r2SCAN run on PbAu2Y2 (space group #136) finished: resistivity × MFP, worst axis = 42.4 ×10⁻¹⁶ Ω m²
r2SCAN run on ScPdCuSn (space group F-43m) finished: formation enthalpy = -0.6 eV atom⁻¹
r2SCAN run on Fe3V3C (space group #227) finished: elastic stiffness constant C11 = 358 GPa, elastic stiffness constant C12 = 111 GPa, elastic stiffness constant C44 = 103 GPa
r2SCAN run on NaP2 (space group C2/m) finished: nearest-neighbour P–P distance = 2.20 Å, NN Na–P separation = 2.95 Å
r2SCAN run on NiRu5Al6 (space group Immm) finished: ε2 at 0.5 eV excluding the intraband (Drude) term = 62, ε2 at 0.75 eV excluding the intraband (Drude) term = 22, ε2 at 1 eV excluding the intraband (Drude) term = 12, ε2 at 1.25 eV excluding the intraband (Drude) term = 7.8, ε2 at 1.5 eV excluding the intraband (Drude) term = 6.9, ε2 at 2 eV excluding the intraband (Drude) term = 9.1
r2SCAN+rVV10 run on PtIrSr6 (space group #38) (remark: metallic, and in good metals electrons carry most of the heat) finished: B/G = 1.79, longitudinal elastic wave velocity (vl) = 2.80 km/s, shear-wave speed cs = 1.58 km/s, average acoustic velocity = 1.76 km/s, Debye temperature = 158 K, κph,min = 0.30 W/mK
r2SCAN run on Zn2AuNi (space group #123) finished: reflection dip wavelength λ_dip = 480 nm, reflectance at the dip minimum = 38 %
r2SCAN with spin–orbit coupling run on YGeSbO5 (space group #61) finished: spin splitting ΔEVB = 0.00 meV, VB spin-splitting coefficient α = 0.00 eV Å, energy separation of the spin-split conduction bands = 0.00 meV, spin-splitting coefficient αCB = 0.00 eV Å